Formula & Space group & Method & Net moment [μB/atom] \\
\hline
C$_{14}$H$_8$CuN$_8$ & #9 & r2SCAN+rVV10 & 0.03 \\
La$_6$FeIn$_2$ & #139 & r2SCAN & 0.00 \\
Hf$_4$TiPd & #123 & r2SCAN & 0.00 \\
Zr$_5$Cu$_4$Zn & #123 & r2SCAN & 0.29 \\
Mn$_5$PdS$_8$ & #216 & r2SCAN & 0.64 \\
U2Np3ScP6 & C2/m & r2SCAN & 1.42 \\
Sc$_7$Zr$_2$ & #63 & r2SCAN & 0.34 \\
Co2Ni8Pt & C2/m & r2SCAN & 0.90 \\
Y$_4$NiMn$_3$O$_{12}$ & #2 & r2SCAN+U & 0.65 \\
FeS6F2 & P-1 & r2SCAN+rVV10 & 0.00 \\
RbNa2MoF6 & Pnnm & r2SCAN+U & 0.30 \\
Ce$_4$GePo$_3$ & #139 & r2SCAN+rVV10 & 0.58 \\
ordered Hf$_{0.75}$Ti$_{0.25}$N & #221 & r2SCAN & 0.00 \\
Hf$_3$NiRu$_2$ & #123 & r2SCAN & 0.00 \\
YW$_4$O$_{12}$ & #69 & r2SCAN+U & 0.00 \\
Na$_4$Ni$_3$MnO$_8$ & #12 & r2SCAN+U & 0.19 \\